First-principles data

- NaCl-type AgF: PBE average vF 2.001 10⁵ m/s
- CoAgCu in Imm2, at 6 GPa: LDA average vF 2.288 10⁵ m/s, electron spin polarization in an energy window around EF -76.34 %, highest spin magnetic moment among all atomic sites 1.540 μB